ωB97X-D3(BJ) gives the product complex (PC) for WF$_{6}$ + H$_{2}$O$_{2}$ → W(OOH)F$_{5}$ + HF (protolysis, gas phase) (spin multiplicity 1) a relative entropy at 298 K and 1 bar (vs. separated reactants) of -142.0 J/(mol K) and a Hirshfeld fragment charge (first reactant) of -0.17 e.

harmonic transition-state theory on rev-vdW-DF2 gives the surface reaction SiCl2CH2CHCH2* → SiClCH2CHCH2* + Cl* on the Ni-terminated δ-Ni2Si(100) surface (axes b < a < c) (remark: this method missed its lab check on barriers) a 200 °C forward rate constant, log10(k/s⁻¹) of 9.6, a 300 °C forward rate constant, log10(k/s⁻¹) of 10.2, a 400 °C forward rate constant, log10(k/s⁻¹) of 10.5 and a log10 of the backward rate constant in site⁻¹ s⁻¹ at 300 °C and unit coverages of 10.3.

rev-vdW-DF2 gives the reaction Ir(MeCp)* + H* → Ir* + MeCpH* on Ir(211) (MeCpH: 1-methylcyclopentadiene) (remark: this method puts whole depositions too far uphill) a ΔE$_{rxn}$ (species adsorbed separately) of 0.28 eV.

G0W0@r2SCAN on r2SCAN+rVV10 geometries gives polar orthorhombic HfO$_{2}$ (space group Pca2₁) ((001) film, +3% epitaxial strain) (remark: not checked against measurements) a calculated band gap of 6.5 eV.

HSE06 (partly with r2SCAN force constants) + T-matrix and Boltzmann transport predicts that a substitutional Pt impurity at the Si site ($\mathrm{Pt_{Si}}$) in 4H-CSi (4H structure, defect on Si_h with net charge -1 and 3 unpaired electrons, carrier scattering not included, 1e20 defects per cm³) (remark: the same calculation in r2SCAN missed its lab check on dopants that give free carriers; the defect's scattering is probably a little low; leaves out scattering by the defect's spin or reorientation; from a small supercell, whose images affect the defect strongly) has an average defect scattering rate of 2 THz phonons from the force-constant difference alone of 0.078 ns⁻¹, an average defect scattering rate of 3 THz phonons from the force-constant difference alone of 0.44 ns⁻¹, an average defect scattering rate of 4 THz phonons from the force-constant difference alone of 1.7 ns⁻¹, an average defect scattering rate of 6 THz phonons from the force-constant difference alone of 26 ns⁻¹, an average defect scattering rate of 8 THz phonons from the force-constant difference alone of 140 ns⁻¹ and an average defect scattering rate of 12 THz phonons from the force-constant difference alone of 90 ns⁻¹.

r2SCAN gives an O atom (bonded to 3 Ga; 3.54 Å from the defect) (the lower in shift of 2 such) at interstitial H (charge +1; as a hydroxyl; nearest metals Ga at 2.4 Å, Ga at 2.5 Å, Ga at 2.8 Å, Ga at 3.3 Å and Ga at 3.3 Å) in Ga$_{2}$O$_{3}$ with an amorphous structure (remark: not checked against measurements; a learned potential made the glass; includes a lasting rearrangement of the glass; without the cell's charged background, about 0.2 eV higher per unit of positive charge; with the core hole its sign may differ) an O 1s BE shift (initial state only) vs. mean O BE of the defect-free film of -0.74 eV and an initial-state O 1s core-level binding energy shift relative to the same atom in the defect-free structure of -0.18 eV.

transition-state theory on r2SCAN+rVV10 predicts that the reaction [C5H4N]* + Ru(tmm)(CO)3 → [C5H4N]Ru(tmm)(CO)2* + CO (Ru(tmm)(CO)3 = tricarbonyl(trimethylenemethane)ruthenium) at a full inhibitor layer of pyridine (bound by pyridine → C5H4N* + ½ H2; 4.7 per nm²), less one molecule per cell, on W(110) (clean surface) (A = 1.48 nm², P = 10 Pa) (remark: not checked against measurements; a structure isn't fully relaxed; an upper limit; from a constrained structure, not a true saddle; the final products' energy is unknown; the true top may be higher; with estimated vibrations) has a log10 of the site-normalized net reaction rate in s⁻¹ at 150 °C, with competing channels neglected of -6.4, a log10 of the site-normalized net reaction rate in s⁻¹ at 250 °C, with competing channels neglected of -5.8 and a log10 of the site-normalized net reaction rate in s⁻¹ at 350 °C, with competing channels neglected of -5.3.

r2SCAN gives a substitutional Zr impurity at the Si site neighboring a substitutional S impurity at the O site ($\mathrm{Zr_{Si}}$–$\mathrm{S_{O}}$) in α-quartz O$_{2}$Si (space group P3$_{2}$21) (charge 0, atom: S with 1 Si at 2.05 Å and 1 Zr at 2.40 Å, part of the defect) a QTAIM atomic charge of S in the ground state of -1.24 e.

ωB97M-V//PBE0-D3(BJ) predicts that the gas-phase reaction Ir(EtCp)(C2H4)2 + NH3 → Ir(NH2)(C2H4)2 + EtCpH (remark: not checked against measurements; the saddle lies below the separated products; the barrier from the reactants' complex may be much higher) has a single-step enthalpy barrier at 298 K from separated reactants of 171.6 kJ mol⁻¹, an activation Gibbs energy ΔG‡ at 298 K and 1 bar for a single step, with separated reactants as the zero of energy of 221 kJ mol⁻¹, an activation Gibbs energy ΔG‡ at 500 K and 1 bar for a single step, with separated reactants as the zero of energy of 255 kJ mol⁻¹ and an activation Gibbs energy ΔG‡ at 700 K and 1 bar for a single step, with separated reactants as the zero of energy of 289 kJ mol⁻¹.

PBEsol predicts that a perovskite cell of 8 BaTiO$_{3}$ units with 2 of its titanium atoms replaced by hafnium (monoclinic Cm, one special quasirandom structure, stress-free, pseudocubic axes a ≤ b ≤ c) (remark: not checked against measurements) has a cell parameter a of 4.016 angstrom, a unit-cell dimension b of 4.016 angstrom, a length of lattice vector c of 4.095 angstrom, a formula-unit volume of 66.03 Å^3, a mean interoctahedral B–X–B bond angle of 173.0 ° and a maximum deviation from 90° of the angles between lattice vectors of 0.2 °.

LDA gives wurtzite AlN with Y on 16.7% of the cation sites ((0001) film at -1% biaxial strain, one quasi-random Al40Y8N48 cell) (remark: not checked against measurements) an open-circuit LA velocity along c, v$_{L}$^D of 9.22 km/s.

r2SCAN-D4//ωB97X-D3(BJ) predicts that gaseous Ga(OAc) (name: (acetato)gallium) (remark: not checked against measurements; more diffuse functions might bind the anion more; the ion is at best metastable) has an adiabatic EA of 0.15 eV and an anion vertical detachment energy of 0.35 eV.

r2SCAN+rVV10 predicts that the etch step PF3(g) → F (on 1 Ge) + PF2 (on 1 Ge) (PF3 breaking its P-F bond) on Ge(100) (clean, p(2×2), buckled dimers) (1.28 nm² surface cell) (remark: not checked against measurements) has an adsorption energy ΔE$_{ads}$ of the unreacted species (more negative = more strongly bound) of -0.78 eV and a reaction energy from separated reactants to product of -0.59 eV.

PBEsol on rescaled r2SCAN geometries gives the bound H–vacancy pair, with the vacancy on the V site, in vanadium nitride VN (space group P-6m2) (H in 1-fold N coordination) (remark: not checked against measurements) a vacancy trapping energy of interstitial hydrogen neglecting zero-point energy (positive when trapping is favorable) of 0.58 eV and an E$_{b}$(H–vacancy) for interstitial H (positive = bound, incl. r²SCAN ZPE) of 0.59 eV.

ωB97M-V/SMD//B3LYP-D4 gives the transition state in the aqueous cleavage of the Si-C bond of Si(OH)2F-CH2SiH3 (a cluster model of SiC or SiCO) by HF (3 further explicit waters, etchant at 1 mol/L, direct path with no adduct; at this point: Si-F forms, Si-C breaks and 3 H transfers) a WBI of the Si–C bond to the leaving group of 0.48, a central Si atomic charge (IAO) of 1.90 e, a leaving C atom charge (IAO) of -1.09 e and a Wiberg bond order of the Si–F bond being formed of 0.46.

HSE06 on r2SCAN geometries gives an O atom (bonded to 3 In and 1 Ga; 3.57 Å from the defect) at interstitial H (charge -1; as a hydroxyl; nearest metals Ga at 2.5 Å, Ga at 2.6 Å, In at 2.8 Å, Ga at 3.1 Å and Ga at 3.1 Å) in amorphous indium gallium zinc oxide with an atomic ratio of In:Ga:Zn = 2:1:1 (remark: such values missed their lab check; a learned potential made the glass; it may ionize in a larger cell; metals trap two of the electrons, and in HSE06 such forms are almost never as stable as charge +1; includes a lasting rearrangement of the glass) a nuclear quadrupole coupling constant C_Q of ¹⁷O of -3.34 MHz.